Calculated properties

HSE06 + SOC run on cubic Si7C [P-43m], hole-type charge carriers finished: Seebeck coefficient at 900 K (doping 1e+18 per cm³) = 41 μV/K, Seebeck coefficient at 900 K (doping 1e+19 per cm³) = 147 μV/K, Seebeck coefficient at 900 K (doping 1e+20 per cm³) = 256 μV/K, Seebeck coefficient at 900 K (doping 1e+21 per cm³) = 114 μV/K
r2SCAN + SOC run on orthorhombic tantalum nickel boride TaNiB2 [Pnma], hole-type charge carriers (remark: The undoped crystal's own electrons and holes change the coefficient by 10 μV/K or more up to 10²¹ per cm³ at 300 K, up to 10²¹ at 600 K and up to 10²¹ at 900 K, and the second set's often at heavier doping and lower temperature too. Those values hang on the overlap, and on giving electrons and holes the same relaxation time. r2SCAN can close a real gap. HSE06 gives these bands no gap) finished: Seebeck coefficient at 900 K (doping 1e+18 per cm³) = 1 μV/K, Seebeck coefficient at 900 K (doping 1e+19 per cm³) = 1 μV/K, Seebeck coefficient at 900 K (doping 1e+20 per cm³) = 1 μV/K, Seebeck coefficient at 900 K (doping 1e+21 per cm³) = 4 μV/K
HSE06 + SOC run on tetragonal Li2B4O7 [I41cd], mobile electrons finished: Seebeck coefficient at 900 K (doping 1e+18 per cm³) = -587 μV/K, Seebeck coefficient at 900 K (doping 1e+19 per cm³) = -390 μV/K, Seebeck coefficient at 900 K (doping 1e+20 per cm³) = -201 μV/K, Seebeck coefficient at 900 K (doping 1e+21 per cm³) = -55 μV/K
r2SCAN + SOC run on monoclinic NH4La(SO4)2 [P21/m], mobile electrons (remark: The electrons are so heavy that they may hop rather than move in bands, which the calculation assumes) finished: Seebeck coefficient at 900 K (doping 1e+18 per cm³) = -900 μV/K, Seebeck coefficient at 900 K (doping 1e+19 per cm³) = -702 μV/K, Seebeck coefficient at 900 K (doping 1e+20 per cm³) = -503 μV/K, Seebeck coefficient at 900 K (doping 1e+21 per cm³) = -304 μV/K
HSE06 + SOC run on trigonal Sr2(CN2)F2 [P-3m1], mobile electrons finished: Seebeck coefficient at 900 K (doping 1e+18 per cm³) = -578 μV/K, Seebeck coefficient at 900 K (doping 1e+19 per cm³) = -381 μV/K, Seebeck coefficient at 900 K (doping 1e+20 per cm³) = -193 μV/K, Seebeck coefficient at 900 K (doping 1e+21 per cm³) = -56 μV/K
HSE06 + SOC run on LaPtSbO6 [P312], electrons finished: Seebeck coefficient at 900 K (doping 1e+18 per cm³) = -807 μV/K, Seebeck coefficient at 900 K (doping 1e+19 per cm³) = -609 μV/K, Seebeck coefficient at 900 K (doping 1e+20 per cm³) = -411 μV/K, Seebeck coefficient at 900 K (doping 1e+21 per cm³) = -216 μV/K
HSE06 + SOC run on K2Zr(BO3)2 [R-3m], electrons finished: Seebeck coefficient at 900 K (doping 1e+18 per cm³) = -652 μV/K, Seebeck coefficient at 900 K (doping 1e+19 per cm³) = -454 μV/K, Seebeck coefficient at 900 K (doping 1e+20 per cm³) = -261 μV/K, Seebeck coefficient at 900 K (doping 1e+21 per cm³) = -100 μV/K
HSE06 + SOC run on orthorhombic Ca(N3)2 [Fddd], hole-type charge carriers finished: Seebeck coefficient at 900 K (doping 1e+18 per cm³) = 878 μV/K, Seebeck coefficient at 900 K (doping 1e+19 per cm³) = 680 μV/K, Seebeck coefficient at 900 K (doping 1e+20 per cm³) = 482 μV/K, Seebeck coefficient at 900 K (doping 1e+21 per cm³) = 282 μV/K
r2SCAN + SOC run on hexagonal calcium zinc germanide CaZnGe [P-6m2], mobile electrons (remark: The undoped crystal's own electrons and holes change the coefficient by 10 μV/K or more up to 10²¹ per cm³ at 300 K, up to 10²¹ at 600 K and up to 10²¹ at 900 K, and the second set's often at heavier doping and lower temperature too. Those values, of which some even have their sign reversed, hang on the overlap, and on giving electrons and holes the same relaxation time. r2SCAN can close a real gap. HSE06 gives these bands no gap) finished: Seebeck coefficient at 900 K (doping 1e+18 per cm³) = 3 μV/K, Seebeck coefficient at 900 K (doping 1e+19 per cm³) = 3 μV/K, Seebeck coefficient at 900 K (doping 1e+20 per cm³) = 2 μV/K, Seebeck coefficient at 900 K (doping 1e+21 per cm³) = -1 μV/K
r2SCAN + SOC run on CdCON2H4Cl2 [P-1], holes (remark: The holes are so heavy that they may hop rather than move in bands, which the calculation assumes) finished: Seebeck coefficient at 900 K (doping 1e+18 per cm³) = 827 μV/K, Seebeck coefficient at 900 K (doping 1e+19 per cm³) = 629 μV/K, Seebeck coefficient at 900 K (doping 1e+20 per cm³) = 430 μV/K, Seebeck coefficient at 900 K (doping 1e+21 per cm³) = 229 μV/K
r2SCAN + SOC run on cubic calcium hafnium oxide Ca6HfO8 [Fm-3m], mobile electrons finished: Seebeck coefficient at 900 K (doping 1e+18 per cm³) = -703 μV/K, Seebeck coefficient at 900 K (doping 1e+19 per cm³) = -505 μV/K, Seebeck coefficient at 900 K (doping 1e+20 per cm³) = -309 μV/K, Seebeck coefficient at 900 K (doping 1e+21 per cm³) = -134 μV/K
r2SCAN + SOC run on triclinic SrCaAl2Si2N6 [P1], mobile electrons finished: Seebeck coefficient at 900 K (doping 1e+18 per cm³) = -738 μV/K, Seebeck coefficient at 900 K (doping 1e+19 per cm³) = -540 μV/K, Seebeck coefficient at 900 K (doping 1e+20 per cm³) = -343 μV/K, Seebeck coefficient at 900 K (doping 1e+21 per cm³) = -160 μV/K